Computed values

Task: estimate the r2SCAN+rVV10 result for ordered GeTe₀.₅Se₀.₅ (R-3m, rhombohedral).
Answer: ρ 6.08 g/cm³, energy relative to competing phases 74 meV/atom and cohesive energy 3.41 eV atom⁻¹

Q: What does r2SCAN+rVV10 give for potassium hexachloroniobate(V) (C2/c, monoclinic)?
A: The ρ is 2.77 g/cm³, the energy relative to competing phases is -22 meV/atom and the cohesive energy is 3.74 eV atom⁻¹.

Task: estimate the r²SCAN result for BaCaSn (Pnma, orthorhombic).
Answer: ρ 4.30 g/cm³, energy relative to competing phases -58 meV/atom and cohesive energy 3.27 eV atom⁻¹

Task: estimate the r²SCAN result for SrCeO3 (R3c).
Answer: ρ 5.63 g/cm³, energy relative to competing phases 37 meV/atom and cohesive energy 6.27 eV atom⁻¹
As measured, SrCeO3 (orthorhombic perovskite, Pnma) has a density of 5.81 g/cm³ (298 K, theoretical density from lattice parameters, X-ray diffraction).

Q: What does PBEsol give for ScPtSn (P-62c)?
A: The ρ is 10.43 g/cm³, the energy relative to competing phases is -95 meV/atom and the density of states at the Fermi level is 0.43 per eV per atom.

Q: What does r2SCAN+rVV10 give for NbMoTe₄ (P-6m2, hexagonal)?
A: The ρ is 7.19 g/cm³, the energy relative to competing phases is 19 meV/atom, the cohesive energy is 4.17 eV atom⁻¹ and the density of states at the Fermi level is 0.13 per eV per atom.

Q: What does r²SCAN give for MgHg3Te4 (P-43m)?
A: The ρ is 6.73 g/cm³, the energy relative to competing phases is 13 meV/atom and the cohesive energy is 1.93 eV atom⁻¹.

Q: What does r²SCAN give for CuCrVS₄ (Imma, orthorhombic)?
A: The ρ is 4.09 g/cm³, the energy relative to competing phases is 3 meV/atom, the cohesive energy is 4.35 eV atom⁻¹ and the density of states at the Fermi level is 0.33 per eV per atom.

Task: estimate the r²SCAN result for CsMnH3 (P63/mmc).
Answer: ρ 3.48 g/cm³, energy relative to competing phases 10 meV/atom and cohesive energy 2.38 eV atom⁻¹

Task: estimate the r²SCAN result for W7Mo (R-3m).
Answer: ρ 18.08 g/cm³, energy relative to competing phases -1 meV/atom, cohesive energy 7.68 eV atom⁻¹ and density of states at the Fermi level 0.37 per eV per atom

Q: What does r²SCAN give for C14 TiFe₂?
A: The ρ is 6.64 g/cm³, the energy relative to competing phases is 7 meV/atom, the cohesive energy is 4.88 eV atom⁻¹ and the density of states at the Fermi level is 0.51 per eV per atom.

Q: What does r²SCAN give for LaPd₂Te₂ (Pnma, orthorhombic)?
A: The ρ is 8.15 g/cm³, the energy relative to competing phases is 29 meV/atom, the cohesive energy is 4.38 eV atom⁻¹ and the density of states at the Fermi level is 0.32 per eV per atom.